## SiO2(101) (α-cristobalite, 4.9 NH2 nm⁻²), N atom (in C6H18N3Sn; bonded to 2 C and Sn; one of 3 alike) of the adsorbed product of the step N-H* + Sn(NMe2)4 → N-Sn(NMe2)3* + HNMe2, at a coverage of 0.61/nm²
r²SCAN ΔSCF on r²SCAN+rVV10 geometries results
remark: its lab check passed, but had no case like this; one of several forms of this termination; the surface is metastable, as it has a lower form; the product may have lower forms
core-level N 1s binding energy (from the vacuum level of the adsorbate-free surface, calibrated to one measured line): 402.51 eV

## TiN(100) (clean surface), surface N atom (bonded to 5 Ti, and to Ga of the adsorbate; 0.1 Å below the adsorbate-free surface's top heavy atom) beside the adsorbed product of the step GaMe3 → GaMe2* + Me*, at a coverage of 0.86/nm²
r²SCAN ΔSCF on r²SCAN+rVV10 geometries results
remark: its lab check passed, but had no case like this; the program warned about the relaxation's electronic state; the product may have lower forms
core-level N 1s binding energy (from the Fermi level, calibrated to one measured line): 396.97 eV
core-level N 1s binding-energy shift (relative to the substrate's own line): -0.24 eV
initial-state part of the N 1s shift (relative to the substrate's own line): -0.16 eV
final-state (screening) part of the N 1s shift (relative to the substrate's own line): -0.08 eV

## amorphous HfO2 with 6.7 F per nm², N atom (bonded to 2 C and Hf, and to Hf of the surface; one of 2 alike) of intact adsorbed HfCp(NMe2)3, coverage 0.84 per nm²
HSE06 ΔSCF on r²SCAN+rVV10 geometries results
remark: its lab check passed, but had no case like this; one small patch, and a learned potential made the glass; the surface is metastable, as it has a lower form
core-level N 1s binding energy (from the vacuum level of the adsorbate-free surface, calibrated to one measured line): 404.01 eV

## OH-terminated amorphous Al2O3 (7.2 OH nm⁻²), N atom (bonded to 2 C and Ta, and to Al of the surface) of intact adsorbed Ta(NMe2)5, at a coverage of 0.45/nm²
PBEsol ΔSCF on r²SCAN+rVV10 geometries results
remark: its lab check passed, but had no case like this; one small patch, and a learned potential made the glass; the surface is metastable, as it has a lower form; partly dissociated, with a bond stretched by over 18%; at best metastable, as a reacted form is lower; a bond of the surface opens
core-level N 1s binding energy (from the vacuum level of the adsorbate-free surface, calibrated to one measured line): 403.23 eV

## bare β-Si3N4(0001), N atom (bonded to 2 C and Zr) of intact adsorbed Zr(NEtMe)4, coverage 0.67 per nm²
PBEsol ΔSCF on r²SCAN+rVV10 geometries results
remark: its lab check passed, but had no case like this; the surface is metastable, as it has a lower form; partly dissociated, with a bond stretched by over 18%
core-level N 1s binding energy (from the vacuum level of the adsorbate-free surface, calibrated to one measured line): 403.51 eV
core-level N 1s binding-energy shift (relative to the substrate's own line): 0.69 eV

## dimerized Si(100) (2×1) with a monolayer of F, one on each dimer atom, N atom (in C9H17N2Zr; bonded to 2 C and Zr; one of 2 alike) of reacted ZrCp(NMe2)3 (split into C9H17FN2Zr (with F from the slab, on F) and C2H6N (on Si)), at a coverage of 0.85/nm²
r²SCAN ΔSCF on r²SCAN+rVV10 geometries results
remark: its lab check passed, but had no case like this; other products may be lower
core-level N 1s binding energy (from the vacuum level of the adsorbate-free surface, calibrated to one measured line): 403.19 eV

## GaN(10-10) slab with each top Ga terminated by a single NH2 and each top N by a single H, surface N atom (bonded to 2 H and Ga, and to Hf of the adsorbate; donating an H bond to N; 0.1 Å above the adsorbate-free surface's top heavy atom) beside the adsorbed product of the step N-H* + Hf(NMe2)4 → N-Hf(NMe2)3* + HNMe2, at a coverage of 1.01/nm²
r²SCAN ΔSCF on r²SCAN+rVV10 geometries results
remark: its lab check passed, but had no case like this; the product may have lower forms
core-level N 1s binding energy (from the vacuum level of the adsorbate-free surface, calibrated to one measured line): 402.33 eV
core-level N 1s binding-energy shift (relative to the substrate's own line): 1.26 eV
initial-state part of the N 1s shift (relative to the substrate's own line): 0.00 eV
final-state (screening) part of the N 1s shift (relative to the substrate's own line): 1.26 eV

## hydroxylated m-ZrO2(-111) with 2.3 terminal OH, 2.3 bridging OH and 2.3 H2O per nm², N atom (in C9H24HfN3; bonded to 2 C and Hf, and to Zr of the surface) of the adsorbed product of the step O-H* + Hf(NEtMe)4 → O-Hf(NEtMe)3* + HNEtMe, at a coverage of 0.75/nm²
HSE06 ΔSCF on r²SCAN+rVV10 geometries results
remark: its lab check passed, but had no case like this; the product may have lower forms
core-level N 1s binding energy (from the vacuum level of the adsorbate-free surface, calibrated to one measured line): 402.58 eV

## orthorhombic Hf0.5Zr0.5O2 between TiN(111) electrodes with 5.6 more O per nm², N atom (bonded to 5 Ti at 2.01 to 2.17 Å and 1 La at 2.37 Å; bonded to the added La; 1.2 Å into the electrode from the electrode's outer plane that the polarization points towards) at La on Ti's site (0.3 Å outside the electrode's outer plane that the polarization points towards) in a stack
PBEsol ΔSCF on r²SCAN geometries results
remark: atoms' shifts narrowly missed their lab check; one small model of the interface; the oxide has a head-to-head domain wall
core-level N 1s binding energy (from the Fermi level, calibrated to one measured line): 397.25 eV
core-level N 1s binding-energy shift (relative to the mean line inside the electrode without the defect): 0.01 eV
initial-state part of the N 1s shift (relative to the mean line inside the electrode without the defect): -0.09 eV
final-state (screening) part of the N 1s shift (relative to the mean line inside the electrode without the defect): 0.10 eV

## bare AlN(10-10), surface N atom (bonded to H and 3 Al; level with the adsorbate-free surface's top heavy atom) beside reacted AsH3 (split into AsH2 (on Al) and H (on N)), coverage 1.08 per nm²
PBEsol ΔSCF on r²SCAN+rVV10 geometries results
remark: its lab check passed, but had no case like this; other products may be lower
core-level N 1s binding energy (from the vacuum level of the adsorbate-free surface, calibrated to one measured line): 402.91 eV
core-level N 1s binding-energy shift (relative to the substrate's own line): 1.55 eV

## nitrided SiO2 on Si(001), added N atom (bonded to 1 H at 1.02 Å and 2 Si at 1.71 to 1.73 Å; 0.8 Å into the Si from the interface) at a regular Si-Si bond with added NH (charge 0; 0.8 Å into the Si from the interface) in a stack
HSE06 ΔSCF results
remark: atoms' shifts narrowly missed their lab check; one small model of the interface
core-level N 1s binding energy (from the valence band maximum of Si, calibrated to one measured line): 397.01 eV